Calculated properties

| Formula | Case | Functional | Remark | Result |
|---|---|---|---|---|
| fcc Ir Σ5(001) twist GB with Ru solute | solute coverage of 1.35 nm⁻² | DFT-PBEsol | the same calculation in r2SCAN missed its lab check | lowest segregation energy E_seg,min with respect to the most stable solute site in bulk Ir (negative if bound) -0.04 eV |
| lateral H diffusion within the coincidence-lattice interface of Ir(111) on Ti-terminated TiN(111) | 16:13 heterointerface supercell, azimuthal angle 13.9°, misfit strain of 0.8% and 0.8% accommodated in TiN | DFT-PBEsol | the same calculation in r2SCAN missed its lab check; an idealized interface | segregation energy from the Ir lattice interior, most stable bulk site as reference (negative = stable segregation) -0.76 eV |
| S diffusion along the Ir(111)/Si-terminated 3C-SiC(111) coincidence interface | 4:3 heterointerface supercell, azimuthal angle 30°, misfit strain of 1.9% and 1.9% accommodated in SiC | DFT-PBEsol | the same calculation in r2SCAN missed its lab check; an idealized interface | segregation energy from the Ir lattice interior, most stable bulk site as reference (negative = stable segregation) -1.03 eV |